## monoclinic NaSrHfTaO$_{6}$ (space group Pc, no. 7)
r2SCAN meta-GGA results
density: 7.34 g/cm³
energy above competing phases: -3 meV/atom
cohesive energy: 6.70 eV/atom

## monoclinic Ti$_{8}$ON$_{3}$ (space group C2/m, no. 12)
r2SCAN meta-GGA results
density: 4.97 g/cm³
energy above competing phases: 20 meV/atom
cohesive energy: 6.12 eV/atom
states at Fermi level: 0.86 per eV per atom

## YHf3N4 (space group Cmmm)
r2SCAN meta-GGA results
density: 11.59 g/cm³
energy above competing phases: 41 meV/atom
cohesive energy: 7.25 eV/atom
states at Fermi level: 0.25 per eV per atom

## MoPt2Si3 (space group Pmc21)
r2SCAN meta-GGA results
density: 10.73 g/cm³
energy above competing phases: -13 meV/atom
cohesive energy: 5.81 eV/atom
states at Fermi level: 0.18 per eV per atom

## rhombohedral CdNi$_{2}$TeO$_{6}$ (space group R3, no. 146)
r2SCAN+U results
density: 6.66 g/cm³
energy above competing phases: 8 meV/atom

## tetragonal LaNi$_{4}$As$_{2}$ (space group P4$_{2}$/mnm, no. 136)
r2SCAN meta-GGA results
density: 8.36 g/cm³
energy above competing phases: 91 meV/atom
cohesive energy: 4.62 eV/atom
states at Fermi level: 0.82 per eV per atom

## rhombohedral LaZr$_{4}$Se$_{8}$ (space group R$\bar{3}$m, no. 166)
r2SCAN meta-GGA results
density: 5.34 g/cm³
energy above competing phases: 12 meV/atom
cohesive energy: 5.34 eV/atom
states at Fermi level: 0.36 per eV per atom

## monoclinic Cu$_{2}$ZnSiSe$_{3}$S (space group Cm, no. 8)
r2SCAN+rVV10 results
density: 5.08 g/cm³
energy above competing phases: 9 meV/atom
cohesive energy: 3.76 eV/atom

## monoclinic Al$_{2}$Si$_{2}$O$_{7}$ (space group C2/m, no. 12)
r2SCAN meta-GGA results
density: 3.43 g/cm³
energy above competing phases: 81 meV/atom
cohesive energy: 6.38 eV/atom
experiment: Al2Si2O7 (metakaolinite): density = 2.6 g/cm³ (298 K)

## monoclinic SrCaPt (space group P2$_{1}$/c, no. 14)
r2SCAN meta-GGA results
density: 5.90 g/cm³
energy above competing phases: 47 meV/atom
cohesive energy: 3.91 eV/atom
states at Fermi level: 0.41 per eV per atom

## Cu2SiTe3 (space group Cc)
r2SCAN meta-GGA results
density: 5.73 g/cm³
energy above competing phases: 23 meV/atom
cohesive energy: 3.32 eV/atom
experiment: Cu2SiTe3 (cubic or tetragonal): density = 5.47 g/cm³ (300 K)

## NbICl3 (space group Immm)
r2SCAN+rVV10 results
density: 3.83 g/cm³
energy above competing phases: 14 meV/atom
cohesive energy: 3.79 eV/atom